Formula & Symmetry & System & Method & Result & measured \\
\hline
Al$_2$WTe$_4$ & P2$_1$/m, No. 11 & spin-unpolarized & r2SCAN+rVV10 & calculated density 5.39 g/cc; cohesive energy 4.04 eV atom⁻¹; N(E$_F$) 0.223 per eV per atom & - \\
CuTiTeO5 & P21/c & - & r2SCAN+rVV10 & calculated density 5.75 g/cc; cohesive energy 5.07 eV atom⁻¹ & - \\
MnAlBO5 & Pnnm & - & r2SCAN+U & calculated density 3.72 g/cc; energy above the lowest-energy combination of other phases 44 meV/atom & - \\
ScMg$_3$TiSb$_4$ & R3m, No. 160 & - & r2SCAN+rVV10 & calculated density 4.84 g/cc; energy above the lowest-energy combination of other phases 136 meV/atom; cohesive energy 3.38 eV atom⁻¹; N(E$_F$) 0.20 per eV per atom & - \\
NaBaB11C & P4mm & - & r2SCAN+rVV10 & calculated density 3.35 g/cc; cohesive energy 6.07 eV atom⁻¹ & - \\
CuTi$_2$N$_3$ & R-3m, No. 166 & - & r2SCAN meta-GGA & calculated density 5.16 g/cc; cohesive energy 5.86 eV atom⁻¹ & - \\
GaSn2Sb & R-3m & - & r2SCAN+rVV10 & calculated density 7.02 g/cc; energy above the lowest-energy combination of other phases 281 meV/atom; cohesive energy 3.01 eV atom⁻¹; N(E$_F$) 0.50 per eV per atom & - \\
CuGaGeP$_3$ & C222$_1$, No. 20 & - & r2SCAN+rVV10 & calculated density 4.39 g/cc; energy above the lowest-energy combination of other phases 57 meV/atom; cohesive energy 3.86 eV atom⁻¹; N(E$_F$) 0.16 per eV per atom & - \\
Fe$_{13}$Pt$_3$ & Amm2, No. 38 & - & r2SCAN meta-GGA & calculated density 10.76 g/cc; energy above the lowest-energy combination of other phases 33 meV/atom; cohesive energy 4.99 eV atom⁻¹; N(E$_F$) 0.53 per eV per atom & - \\
CsNa2YBi2 & Pmmn & - & r2SCAN meta-GGA & calculated density 4.95 g/cc; energy above the lowest-energy combination of other phases 51 meV/atom; cohesive energy 2.62 eV atom⁻¹ & - \\
Zn$_3$N$_2$ & R-3m, No. 166 & - & r2SCAN meta-GGA & calculated density 6.27 g/cc; cohesive energy 2.72 eV atom⁻¹; N(E$_F$) 0.09 per eV per atom & Zn3N2 (cubic, Ia-3): density 6.22 g/cm³ (298 K) \\
Lu5Cu3O12 & P1 & - & r2SCAN+U & calculated density 8.42 g/cc; energy above the lowest-energy combination of other phases 74 meV/atom & - \\
Mn$_3$Se$_2$S & P-6m2, No. 187 & - & r2SCAN+rVV10 & calculated density 5.23 g/cc; energy above the lowest-energy combination of other phases 91 meV/atom; cohesive energy 4.04 eV atom⁻¹ & - \\
PbSi6 & R-3m & - & r2SCAN meta-GGA & calculated density 3.90 g/cc; energy above the lowest-energy combination of other phases 89 meV/atom; cohesive energy 4.32 eV atom⁻¹; N(E$_F$) 0.24 per eV per atom & - \\
HfZnP & Pnma, No. 62 & - & r2SCAN+rVV10 & calculated density 9.56 g/cc; energy above the lowest-energy combination of other phases 347 meV/atom; cohesive energy 4.60 eV atom⁻¹; N(E$_F$) 0.36 per eV per atom & - \\
NaFeCuAsTe & P3m1, No. 156 & - & r2SCAN meta-GGA & calculated density 5.27 g/cc; energy above the lowest-energy combination of other phases 85 meV/atom; cohesive energy 3.28 eV atom⁻¹ & - \\